PW91 run on CsCl-type LiAg (Pm-3m), (110) surface plane, thickness t = 11.1 Å finished: electronic density of states near the Fermi level (within about 0.2 eV) = 0.298 states/eV per atom